Calculated properties

Crystal, Symmetry, Case, Functional, Remark, Result
CaV2O5, "P21/m, No. 11", "Lu replacing Ca (Lu_Ca), site fraction 1/4", PBEsol, doubtful: it relaxed to a cell whose proportions differ from the given one's by over 8%, ΔE_sub -0.11 eV
perovskite NaOsO3(100), -, 10.7 Å thick layer, TASK, -, workfunction 5.04 eV
NbW2Mo2S10, Cm, -, rVV10, -, density of states N(E) averaged over approximately EF ± 0.4 eV 0.266 states/eV per atom
InGa3Al4Sb8, C2, -, PET-OMAD-S (machine-learned potential), -, isotropic shear modulus μ (Hill approximation) 27.25 GPa; E_Hill 69.02 GPa; Γ-point frequency of the computational cell's topmost phonon branch 321.4 1/cm; Hill-averaged Poisson ratio 0.267; empirically estimated Vickers hardness 4.114 GPa; longitudinal wave speed cL in a polycrystal 4.165 km s⁻¹
LiGaMn2O6, "R3, No. 146", -, HISS, -, bulk modulus 222 GPa
RbKS(001), "Pnma, No. 62", 9.4 Å thick layer, N12-SX, -, computed minimum direct band gap 2.324 eV
LaGa6Al, P4/mmm, "Tl substituting for Al, 1 in 4", optPBE-vdW, -, density of states N(E) averaged over approximately EF ± 0.4 eV 0.359 states/eV per atom
Ba4TiCoO8, "Cmmm, No. 65", -, PBEsol, -, magnetic moment 0.07 μ_B/atom